A (1 1 0)-oriented surface of cubic Mn3NiN4 (Pm-3m) was studied in r²SCAN, where its surface energy per unit area equals 1.48 J/m².
cubic ZnLi2I4 (Fd-3m) was studied in r²SCAN+rVV10, where its maximum phonon frequency ω_max at the Gamma point (no NAC) equals 295 1/cm, its dominant Raman peak position (120–400 cm⁻¹ window) equals 132 1/cm, its differential Raman cross-section per unit volume of the most intense peak between 120 and 400 cm⁻¹ equals 496.1 10⁻⁹ per cm and steradian, its area of the dominant Raman band in the 120–400 cm⁻¹ window normalised to the whole-spectrum area equals 53 % and its total Raman dS/dΩ (non-LO modes, 120–400 cm⁻¹) equals 514.2 10⁻⁹ per cm and steradian.